First-principles data

At the HSE06 level, a neutral Al vacancy (next to 4 Al, 4 Pt and 4 Ti) in Ti2PtAl3 [Cmmm] (36-atom cell, from the pure elements) (remark: doubtful: it includes the strain energy of another functional's geometry) shows a defect formation energy of 2.33 eV. At the r2SCAN level, the (101) surface of MgLa2Cu2 [P4/mbm] (5.2 Å film) shows a surface energy of 1.02 J/m2. According to HSE06, an Ag-for-Au substitution (AgAu) (next to 12 Au) in RhAu$_{7}$ [Fm$\bar{3}$m, #225] (1/28 substitution) has a density of states within about 0.4 eV of the Fermi level of 0.412 states/eV per atom. At the r²SCAN+rVV10 level, CuGe$_{2}$P$_{3}$ [Imm2, #44] shows a density of states within about 0.2 eV of the Fermi level of 0.048 states/eV per atom. According to PBEsol, the (110) WRh surface [P4/mmm, #123] (9.7 Å thick layer) has a surface energy of 3.45 J/m2. According to HSE06, the (110) ordered PdGe$_{0.5}$Si$_{0.5}$ surface [P4mm, #99] (19.3 Å thick layer) has a work function of 4.69 eV. At the HSE06 level, the (110) surface of La3Ag2Zn [P4/mmm] (10.6 Å film) (remark: doubtful: it includes the strain energy of another functional's geometry) shows a surface energy of 0.83 J/m2. According to LDA, CuIrS2 [P21/m] has a calculated band gap of 0.73 eV. According to r2SCAN, a Mo-for-La substitution (MoLa) in fergusonite lanthanum niobate [C2/c, #15] (1/4 substitution) (remark: doubtful: differences from other cells or methods may come from unequal k-meshes, smearings or other settings) has a largest spin moment on one atom of 1.627 μB. According to r2SCAN, the (10-10) surface of TiPo [P63/mmc] (6.4 Å film) has a density of states within about 0.2 eV of the Fermi level of 0.883 states/eV per atom. At the HSE06 level, the (001) In$_{4}$SnTe$_{5}$ surface [I4/mmm, #139] (15.5 Å thick layer) shows a density of states within about 0.2 eV of the Fermi level of 0.366 states/eV per atom. At the LDA level, a (110) surface slab of CaCuBi (thickness of about 9 Å, with substitution of the outermost Ca by Sr) shows an electron affinity of 2.39 eV. According to r2SCAN, the (100) Ba$_{2}$PtPd surface [P2$_{1}$/m, #11] (5.7 Å thick layer) has a surface energy of 0.44 J/m2. According to EV93, the (010) surface of LaY4P5 [Immm] (11.4 Å film) has a work function of 3.39 eV. According to r2SCAN, In$_{2}$SbSe [P4/mmm, #123] has a lattice constant a of 4.241 Å, a lattice constant c of 5.892 Å, a density of 6.742 g/cm³, a mean distance to the nearest neighbour of 2.946 Å and a shortest distance between two atoms of 2.946 Å. According to PET-OMAD-S (machine-learned potential), the neutral Sn vacancy (VSn) (site 1 of 4) in Sn$_{4}$GeS$_{4}$Se [Cm, #8] (30-atom supercell, referenced to the pure elements) has a defect formation energy of 0.48 eV.